According to GGA-PBEsol, Ca2NbSnO6 (I4/m) has a density of states within about 0.2 eV of the Fermi level of 0.312 states/eV per atom.

According to GGA-PBEsol, TiMoN2 (P-3m1) (on the lattice of HfMoN2) has a density of states within about 0.2 eV of the Fermi level of 0.309 states/eV per atom.

According to GFN1-xTB (tight binding), titanium(IV) sulfide (TiS$_2$) (#164) (-1.5% biaxial strain in the (0001) plane) (remark: doubtful: it relaxed to a cell whose proportions differ from the given one's by over 8%) has a density of states within about 0.2 eV of the Fermi level of 0.310 states/eV per atom, a mean Fermi velocity of 1.039 10⁵ m/s, an energy relative to the unstrained cell of 2.848 meV/atom and a mean in-plane stress, positive in tension of -1.983 GPa.

At the r²SCAN level, CuWO$_3$ (#221) shows a density of states within about 0.2 eV of the Fermi level of 0.224 states/eV per atom.

According to DFT-LDA, a sheet of GaSb (remark: doubtful) has a density of states within about 0.2 eV of the Fermi level of 0.135 states/eV per atom.

According to r²SCAN, B20 nickel monosilicide (#198) (+3% uniaxial strain along [110]) has a density of states within about 0.2 eV of the Fermi level of 0.292 states/eV per atom.

According to DFT-LDA, Co2NiAl4 (Cm) has a density of states within about 0.2 eV of the Fermi level of 0.589 states/eV per atom, a spin polarisation near the Fermi level of -7.68 % and a largest spin moment on one atom of 0.239 μB.

According to GGA-PBEsol, LaRu3Si2 (P6/mmm) (-2.4% biaxial strain in the (0001) plane) (remark: doubtful) has a density of states within about 0.2 eV of the Fermi level of 0.959 states/eV per atom.

At the revTPSS level, BaHfCCl (#160) shows a density of states within about 0.2 eV of the Fermi level of 0.353 states/eV per atom and a mean Fermi velocity of 5.110 10⁵ m/s.

According to GGA-PBEsol, a sheet of ReTeSe has a density of states within about 0.2 eV of the Fermi level of 0.634 states/eV per atom and a mean in-plane Young's modulus of the sheet of 117.3 N/m.

At the r²SCAN level, WAg (#51) shows a density of states within about 0.2 eV of the Fermi level of 0.657 states/eV per atom and a mean Fermi velocity of 4.610 10⁵ m/s.

At the GGA-PBE level, MnFe$_2$ (#164) (+1.5% biaxial strain in the (0001) plane, other dimensions held) shows a density of states within about 0.2 eV of the Fermi level of 1.233 states/eV per atom, a mean Fermi velocity of 2.725 10⁵ m/s, a spin polarisation near the Fermi level of 53.11 %, a largest spin moment on one atom of 2.139 μB and a mean in-plane stress, positive in tension of 7.297 GPa.

At the PW91 level, B$_2$NAs (#160) (on the lattice of B2NP) shows a density of states within about 0.2 eV of the Fermi level of 0.049 states/eV per atom.

According to LAK, MnCoSn2 (Fm-3m) (-2.4% biaxial strain in the (111) plane, other dimensions held) (remark: not the ground state) has a density of states within about 0.2 eV of the Fermi level of 0.747 states/eV per atom, a mean Fermi velocity of 2.987 10⁵ m/s, a spin polarisation near the Fermi level of -68.11 % and a largest spin moment on one atom of 3.194 μB.

According to PW91, Cd5S4Se (I4/mmm) (remark: doubtful) has a density of states within about 0.2 eV of the Fermi level of 0.058 states/eV per atom.

According to r²SCAN, Ga$_3$Al$_2$N$_2$As$_3$ (#160) has a density of states within about 0.2 eV of the Fermi level of 0.077 states/eV per atom.

At the RPBE level, α-NiS (P63/mmc) (-1% biaxial strain in the (0001) plane) shows a density of states within about 0.2 eV of the Fermi level of 0.683 states/eV per atom, a mean Fermi velocity of 3.332 10⁵ m/s, an energy relative to the unstrained cell of 1.818 meV/atom and a mean in-plane stress, positive in tension of -1.927 GPa.

In the lab, CoFe (Pm-3m) shows an ordered moment of 2.8 μB (for Fe, ordered alloy, approximate, neutron diffraction and magnetization). At the GGA-PBEsol level, B2 CoFe shows a density of states within about 0.2 eV of the Fermi level of 0.732 states/eV per atom, a mean Fermi velocity of 3.407 10⁵ m/s, a spin polarisation near the Fermi level of -61.07 % and a largest spin moment on one atom of 2.709 μB.

According to GGA-PBEsol, Mg$_2$AgCd (#225) (at 2 GPa) has a density of states within about 0.2 eV of the Fermi level of 0.263 states/eV per atom and a mean Fermi velocity of 13.01 10⁵ m/s.

According to rSCAN, TaWCr$_2$P$_4$ (#38) has a density of states within about 0.2 eV of the Fermi level of 0.388 states/eV per atom.

According to DFT-LDA, ordered Zr$_{0.75}$Ti$_{0.25}$N (#123) (-0.75% biaxial strain in the (001) plane) has a density of states within about 0.2 eV of the Fermi level of 0.377 states/eV per atom, an energy relative to the unstrained cell of 2.590 meV/atom and a mean in-plane stress, positive in tension of -5.370 GPa.

At the GGA-PBEsol level, PbCaCu$_2$Se$_4$ (#123) shows a density of states within about 0.2 eV of the Fermi level of 0.325 states/eV per atom.

At the GGA-PBEsol level, vanadium(V) oxide (V$_2$O$_5$) (#139) (on the lattice of Ta2O5) shows a density of states within about 0.2 eV of the Fermi level of 0.407 states/eV per atom and a largest spin moment on one atom of 0.130 μB.

At the PW91 level, Li$_3$Pd (#139) (on the lattice of Li3In) shows a density of states within about 0.2 eV of the Fermi level of 0.320 states/eV per atom and a mean Fermi velocity of 6.483 10⁵ m/s.